Crystal; Space group; System; Method; Remark; Result
InAlP2; P3m1, No. 156; cell parameters taken from InAlAs2; HSE06; -; "mean distance to the nearest neighbour 2.498 Å; mean distance from the P site to its 4 nearest neighbours 2.551 Å"
Hg3SnSe3Te; Amm2, No. 38; -; r2SCAN; doubtful; mean distance to the nearest neighbour 2.882 Å
Ba2Pt3CuSn4; P-4m2, No. 115; +4.5% axial strain along [001] at fixed cross-section; r2SCAN; -; "mean distance to the nearest neighbour 2.915 Å; shortest distance from Sn to its first shell of neighbours 2.722 Å; longest distance from Sn to its first shell of neighbours 2.862 Å"
WTi2IrO8; Cmm2; +1.5% uniaxial strain along [001], other dimensions held; r2SCAN; -; "mean distance to the nearest neighbour 1.950 Å; shortest distance from Ti to its first shell of neighbours 1.892 Å; longest distance from Ti to its first shell of neighbours 2.069 Å"
NiCu2Al3; P4/mmm; on the lattice of AuCu2Al3; r2SCAN; -; "mean distance to the nearest neighbour 2.650 Å; mean distance from the Ni site to its 10 nearest neighbours 2.651 Å"
BaAg2MnS4; I222, No. 23; +1.5% shear, axes [001] and [100]; PBEsol; -; "mean distance to the nearest neighbour 2.379 Å; shortest distance from S to its first shell of neighbours 2.193 Å; longest distance from S to its first shell of neighbours 2.698 Å"
Sc2AuGa3; P3m1, No. 156; +5.4% shear, axes [0001] and [11-20]; r2SCAN; -; "mean distance to the nearest neighbour 2.625 Å; shortest distance from Ga to its first shell of neighbours 2.544 Å; longest distance from Ga to its first shell of neighbours 3.327 Å"
Sc2In2As3F3; C2, No. 5; cell parameters taken from Sc2In2P3F3; r2SCAN; -; "mean distance to the nearest neighbour 2.288 Å; mean distance from the As site to its 4 nearest neighbours 2.619 Å"
L12 Pt3Sn; Pm-3m; +5.4% shear strain between [110] and [001]; r2SCAN; -; "mean distance to the nearest neighbour 2.792 Å; shortest distance from Pt to its first shell of neighbours 2.792 Å; longest distance from Pt to its first shell of neighbours 2.901 Å"
C4H6N4O3S2; P-1, No. 2; (100) biaxial strain, ε∥ = -1.5%, ε⊥ = 0; r2SCAN+D3(BJ); -; "mean distance to the nearest neighbour 1.223 Å; shortest distance from H to its first shell of neighbours 1.021 Å; longest distance from H to its first shell of neighbours 1.093 Å"
HgGaSbSe; R3m, No. 160; cell parameters taken from HgGaSbTe; r2SCAN; -; "mean distance to the nearest neighbour 2.629 Å; mean distance from the Se site to its 4 nearest neighbours 2.760 Å"
Ni3In; I4/mmm, No. 139; -; r2SCAN; -; "mean distance to the nearest neighbour 2.584 Å; lattice constant a 3.800 Å; lattice constant c 7.003 Å; mean distance from the In site to its 12 nearest neighbours 2.618 Å"
Pb4H6Cl10Si4; P-1, No. 2; -3.6% axial strain along [100] at fixed cross-section; r2SCAN+D3(BJ); -; "mean distance to the nearest neighbour 1.934 Å; shortest distance from Pb to its first shell of neighbours 1.764 Å; longest distance from Pb to its first shell of neighbours 1.776 Å"
Hf3NbO8; Cmmm, No. 65; +4.5% axial strain along [010] at fixed cross-section; r2SCAN; -; "mean distance to the nearest neighbour 2.209 Å; shortest distance from Nb to its first shell of neighbours 2.204 Å; longest distance from Nb to its first shell of neighbours 2.209 Å"
Au2Mo2O7; P-1, No. 2; cell parameters taken from Ag2Mo2O7; PBEsol; -; "mean distance to the nearest neighbour 1.847 Å; mean distance from the Au site to its first shell of neighbours 2.384 Å"
TaCoNiGa; F-43m, No. 216; cell parameters taken from TaCoNiAl; r2SCAN; -; "mean distance to the nearest neighbour 2.560 Å; mean distance from the Ga site to its 8 nearest neighbours 2.560 Å"